Crystal & System & Theory & Remark & Work of adhesion (W$_{adh}$) [J/m^2] \\
\hline
coincidence interface of RuAl(110) with Al-terminated α-Al2O3(0001) & 8:5 supercell match, relative rotation 0°, with the strain (2.3% and 0.3%) applied to Al$_{2}$O$_{3}$ & GGA-PBEsol & the same calculation in r2SCAN missed its lab check; an idealized interface; a lower structure may exist; the conductor's atoms have changed the termination; the interface was relaxed in a higher electronic state; its electronic or magnetic state is unsure & 2.11 \\